First-principles data

1. GaAlAs2 in P-3m1, Si substituting for Ga, 1 in 9: HSE06 density of states within about 0.4 eV of the Fermi energy 0.263 states/eV per atom
2. NiCu₃ in R-3m, Au_Cu (site 3 of 4), doped with 16.7% gold: r2SCAN+SOC density of states within about 0.4 eV of the Fermi energy 0.658 states/eV per atom
3. SrCu₂Si₂ in I4/mmm, Pt_Cu, site fraction 1/10: HSE06 density of states within about 0.4 eV of the Fermi energy 0.284 states/eV per atom
4. Hf3Ti2C5 in C2/m: r2SCAN density of states within about 0.4 eV of the Fermi energy 0.135 states/eV per atom
5. MgHfAl₂ in P4/mmm, neutral V_Al, 32-atom supercell: r2SCAN+rVV10+SOC density of states within about 0.4 eV of the Fermi energy 0.318 states/eV per atom
6. FePtPdCu in I-4m2, Al substituting for Pt, 1 in 8: PBEsol density of states within about 0.4 eV of the Fermi energy 0.604 states/eV per atom, spin polarization near the Fermi level -47.57 %, M_tot per cell 29.14 μ_B, maximum local spin moment 3.148 μ_B
7. CaMg₈Al₄ in C2/m, neutral Caᵢ, 26-atom supercell: r2SCAN density of states within about 0.4 eV of the Fermi energy 0.408 states/eV per atom
8. Rh₂ZnIn₂ in P4/mbm: r2SCAN+rVV10+SOC density of states within about 0.4 eV of the Fermi energy 0.387 states/eV per atom